At the DD-PBE0 on HSE06 geometries level, an Ir atom occupying a Si lattice site (Ir_Si) in β-trisilicon tetranitride (charge q = -1, electron spin 1, symmetry ≈ Cs) (remark: the ground state is unsure) shows a total spin population on the Ir atoms of 1.21 electrons, a total spin population on the N atoms of 0.65 electrons and a total spin population on the Si atoms of 0.13 electrons.